Calculated properties

formula & symmetry & system & theory & volume [Å³ per atom] \\
\hline
rhombohedral Eu2 O1 Te1 & R$\bar{3}$m, rhombohedral & +2.4% strain applied along the [11$\bar{2}$0] axis & DFT-PBE & 24.3 \\
monoclinic zirconium niobium ruthenium silicide (ZrNb$_{2}$RuSi$_{4}$) & Pm, monoclinic & - & PET-OMAD-S (machine-learned potential) & 15.1 \\